Computed values

| Formula | Symmetry | Theory | Remark | B/G | Longitudinal wave velocity [km/s] | vt [km/s] | Average sound velocity [km/s] | Debye temperature [K] | Theoretical minimum κL [W/(m K)] |
|---|---|---|---|---|---|---|---|---|---|
| intermetallic Sc3Au2In | P-3m1, #164 | DFT-r2SCAN | metallic, and in good metals electrons carry most of the heat | 3.31 | 4.00 | 1.85 | 2.09 | 228 | 0.58 |
| CaLaMg2In2 | P-3m1 | DFT-r2SCAN | metallic, and in good metals electrons carry most of the heat | 1.30 | 4.20 | 2.59 | 2.86 | 281 | 0.57 |
| Zn2Co6CN | P4/mmm, #123 | DFT-r2SCAN | metallic, and in good metals electrons carry most of the heat | 2.17 | 6.58 | 3.52 | 3.93 | 538 | 1.6 |
| Sc2Pd4In3 | P-3m1 | DFT-r2SCAN | metallic, and in good metals electrons carry most of the heat | 4.21 | 4.18 | 1.78 | 2.01 | 228 | 0.62 |
| ordered Hf0.5Zr0.5Nb2 | F-43m, #216 | DFT-r2SCAN | metallic, and in good metals electrons carry most of the heat | 5.46 | 4.52 | 1.73 | 1.96 | 216 | 0.60 |
| ordered In0.5Ga0.5 | P21/m, #11 | DFT-r2SCAN | metallic, and in good metals electrons carry most of the heat | 4.00 | 3.09 | 1.34 | 1.51 | 160 | 0.40 |
| intermetallic V2Pd3 | I4/mmm, #139 | DFT-r2SCAN | metallic, and in good metals electrons carry most of the heat | 2.27 | 5.09 | 2.68 | 3.00 | 366 | 0.98 |
| LaCuS2 (lanthanum copper sulfide) | P21/c, #14 | DFT-r2SCAN | - | 1.83 | 4.81 | 2.70 | 3.01 | 326 | 0.75 |
| intermetallic Cr2Rh9Ir | P4/mmm, #123 | DFT-r2SCAN | metallic, and in good metals electrons carry most of the heat | 1.59 | 6.13 | 3.59 | 3.98 | 495 | 1.3 |
| GdMoB4 (gadolinium molybdenum boride) | Pbam, #55 | DFT-r2SCAN | - | 1.10 | 7.92 | 5.08 | 5.58 | 753 | 2.1 |
| CoZn2TeO6 | C2/c, #15 | r2SCAN+U | - | 2.84 | 6.16 | 3.01 | 3.39 | 447 | 1.3 |
| CaTi4Se8 (calcium titanium selenide) | R-3m, #166 | DFT-r2SCAN | - | 1.49 | 4.01 | 2.39 | 2.64 | 271 | 0.58 |